DFT results

ZrSnS2Se2, atomically thin sheet, in-plane εxx = εyy = -1%; WC; N(E) within ~0.2 eV of EF: 0.145 states/eV per atom
Mg4Zn3O7 in R3m, no. 160; CHGNet 0.3.0 (machine-learned potential); average volume per atom: 9.9 Å3/atom
KBa2BiO5 in Immm, no. 71, ε_biax = -1% in the (010) plane; DFT-PBEsol; average volume per atom: 18.3 Å3/atom
C18H10Cl2 in P-1, at 3 GPa; TASK; theoretical bandgap: 1.30 eV
LaBi2 in Cmce, no. 64; SG4 (remark: doubtful: it includes the strain energy of another functional's geometry); formation energy per atom: -0.77 eV atom⁻¹
NaBaAgGeS4 in I-4, no. 82, with the lattice vectors of NaBaAgSnS4; DFT-PBEsol; θD^el: 220.7 K
SrCaFeSnO6 in F-43m, no. 216; CHGNet 0.3.0 (machine-learned potential); average volume per atom: 12.8 Å3/atom
Hf7AlN2 in Fm-3m, no. 225; DFT-PBEsol; average volume per atom: 17.3 Å3/atom